{"formula": "reaction CH3C(C)C(CH2)CH3* → CH3C(C)C(CH)CH3* + H* on Ru/Si-terminated CsCl-type RuSi(110)", "xc": "optB88-vdW//rev-vdW-DF2", "remark": "not checked against measurements", "reaction energy relative to isolated adsorbed species, without coadsorbate interactions [eV]": 0.49}
{"formula": "NaTl-type LiZn", "xc": "HSE06", "remark": "not checked against measurements", "combined area of the spin-up and spin-down Fermi surfaces [Å⁻²]": 36.3, "⟨v_F⟩ [×10⁵ m/s]": 12.4, "N(E_F) [states/(eV atom)]": 0.268}
{"formula": "amorphous mixed oxide of indium, gallium and zinc in the atomic proportions 2:2:1", "case": "Zn atom (bonded to 4 O at 1.90 to 2.01 Å), defect-free, quenched sample 2", "xc": "LAK on r²SCAN geometries", "remark": "such values missed their lab check; a learned potential made the glass", "⁶⁷Zn quadrupole coupling C_Q (eQV_zz/h) [MHz]": 26.1}
{"formula": "breaking of the Zr-O bond in a cluster model of ZrO2, Zr(OH)2F-OZr(OH)3, on reaction with OH⁻ in the aqueous phase", "case": "3 further explicit waters, etchant at 1 mol/L, hydrolysis", "xc": "LC-ωPBE-D3(BJ)/SMD//B3LYP-D4", "remark": "this method missed its lab check; the metal has fewer neighbors than in many solids, so may react far more easily than its film; the metal may hold too few waters; ωB97M-V's barriers on metals are below measured ones; forms with a further bridge, which can be much lower, were left out", "ΔG‡ at 25 °C (maximum rise in G from the reactants or any prior minimum) [kJ mol⁻¹]": 55.1, "log10 of the Eyring rate constant per bond (s⁻¹) at 25 °C and 1 M etchant": 3.1}
{"formula": "gas-phase reaction Al(Me-amd)(C2H5)2 → Al(Me-amd)(C2H5)(CH2) + CH3", "case": "Me-amd: N,N'-dimethylacetamidinate", "xc": "RPBE//PBE0-D3(BJ)", "remark": "not checked against measurements", "enthalpy of reaction at 298 K [kJ mol⁻¹]": 311.8}
{"formula": "elementary step OC(O)CC(O)CF2O* + * → OC(O)CC(O)CFO* + F* on Cu(111)", "xc": "RPBE//rev-vdW-DF2", "forward activation barrier from the adsorbed reactant [eV]": 0.16}
{"formula": "gaseous Si(OMe)3(O2CH)⁻", "case": "doublet, anion of: (formato)trimethoxysilane", "xc": "ωB97X-D3(BJ)", "remark": "the ion is at best metastable", "minimum Si–O distance between central atom and ligand [Å]": 1.678, "center-to-ligand d_max(Si–O) [Å]": 1.837, "narrowest O–Si–O angle [deg]": 74, "largest ∠O–Si–O [deg]": 167}
{"formula": "Al", "sg": "Fm-3m", "case": "Mn-O pair (Mn on Al's site and interstitial O), 108-site supercell", "xc": "RPBE on rescaled r²SCAN geometries", "remark": "not checked against measurements; takes r2SCAN's k-mesh correction, which is too large for this functional; may not be converged with the k-mesh; only an order of magnitude, with no vibrational entropy", "log₁₀ K_eq for the pairing reaction X + Y ⇌ XY at 100 °C (dilute limit, concentrations normalized per host atom)": 1.8, "log₁₀ K_eq for the pairing reaction X + Y ⇌ XY at 400 °C (dilute limit, concentrations normalized per host atom)": 1.5}